A Ga atom (bonded to 4 O; 2.47 Å from the defect) at interstitial H (charge +1; as a hydroxyl; nearest metals In at 2.5 Å, Ga at 2.5 Å, Zn at 2.5 Å, In at 2.5 Å and In at 3.0 Å) in InGaZnO4 in the amorphous phase was studied in r²SCAN (remark: not checked against measurements; a learned potential made the glass; without the cell's charged background, about 0.2 eV higher per unit of positive charge; with the core hole its sign may differ), where its initial-state Ga 1s binding-energy shift (relative to its element's mean in the defect-free film) equals 0.31 eV and its initial-state Ga 1s binding-energy shift (relative to the same atom without the defect) equals 0.25 eV.